Compound, Space group, Case, Theory, Remark, Result
InGaSb2, I-42d, "(110)-oriented surface, 6.7 Å thick film", HSE03, -, electron affinity 4.34 eV
KLaFe2O6, P4/mmm, "Zn at the Fe position (Zn_Fe), 1 in every 8 substituted", DFT (PBEsol), -, density of states within about 0.4 eV of the Fermi level 0.244 states/eV per atom; spin polarisation near the Fermi level -24.31 %; net spin moment of the cell 22.04 μB; largest spin moment on one atom 2.510 μB
P4SeS5, P1, -, rev-vdW-DF2, doubtful: it relaxed to a cell whose proportions differ from the given one's by over 8%, electron effective mass 1.31 m_e
NaScGe2O6, C2/c, "(001)-oriented surface, 5.3 Å thick film", HISS, doubtful: it includes the strain energy of another functional's geometry, surface energy 1.30 J/m2
Sc4BBrCl4, C2/m, "(010)-oriented surface, 3.6 Å thick film", r²SCAN+SOC, doubtful: it includes the strain energy of another functional's geometry, surface energy 0.78 J/m2
TaAs2, C2/m, "(010)-oriented surface, 10.1 Å thick film", r²SCAN+SOC, -, work function 4.65 eV
Sc4Te4Se, C2/m, "(110)-oriented surface, 3.8 Å thick film", hybrid DFT (HSE06), doubtful: it includes the strain energy of another functional's geometry, surface energy 0.59 J/m2
Lu3ScC2F4, Cm, -, DFT (PBEsol), doubtful, mean electronic relative permittivity 7.318; long-wavelength refractive index (mean over directions) 2.705